r2SCAN on HSE06 geometries gives a defect pair of a carbon atom occupying an oxygen lattice site and a magnesium atom occupying a hafnium lattice site (C_{O}–Mg_{Hf}) in monoclinic HfO2 (charge -1, spin 1/2, on the O site with 3 Hf at a mean 2.08 Å, about C1 symmetry, nucleus: C with 1 O at 1.39 Å, 2 Hf at 2.21 to 2.47 Å and 1 Mg at 2.34 Å, part of the defect and with the most spin) (remark: this charge is never the stable one; in a test radical the isotropic part was over 25% off the all-electron value) an A_iso(¹³C) of 124 MHz and a ¹³C anisotropic hyperfine parameter b (A∥ = a + 2b) of 61.9 MHz.
PBEsol on HSE06 geometries gives hafnium on a lattice site (Hf_{C}) in cubic diamond (C) (charge +1, spin 1/2, about Cs symmetry, nucleus: C with 4 C at 1.48 to 1.57 Å, 3.28 Å from the atom with the most spin, mean of 2 alike) an A_iso(¹³C) of 10.7 MHz, a ¹³C anisotropic hyperfine parameter b (A∥ = a + 2b) of 0.63 MHz and a spin density integrated over the atom's Voronoi cell of 0.006 electrons.
DFT-HSE06 gives a ruthenium atom occupying a silicon lattice site (Ru_{Si}) in 4H-SiC in P63mc (4H polytype, charge -1, spin 1/2, on the hexagonal site of Si, about Cs symmetry, nucleus: C with 4 Si at 1.88 to 1.90 Å, 4.77 Å from the atom with the most spin, mean of 2 alike) an A_iso(¹³C) of 19.9 MHz, a ¹³C anisotropic hyperfine parameter b (A∥ = a + 2b) of 1.71 MHz, a spin density integrated over the atom's Voronoi cell of 0.018 electrons, a net s-electron spin within the atom's projector augmented-wave sphere of 0.003 electrons and a net p-electron spin within the atom's projector augmented-wave sphere of 0.009 electrons.
DFT-HSE06 gives a defect pair of a carbon atom occupying a nitrogen lattice site and a silicon atom occupying a boron lattice site (C_{N}–Si_{B}) in h-BN in P63/mmc (at the measured lattice, charge +1, spin 1/2, about Cs symmetry, nucleus: C with 2 B at 1.51 Å and 1 Si at 1.74 Å, part of the defect and with the most spin) an A_iso(¹³C) of 39.9 MHz, a ¹³C anisotropic hyperfine parameter b (A∥ = a + 2b) of 59.6 MHz, a spin density integrated over the atom's Voronoi cell of 0.656 electrons, a net s-electron spin within the atom's projector augmented-wave sphere of 0.017 electrons and a net p-electron spin within the atom's projector augmented-wave sphere of 0.332 electrons.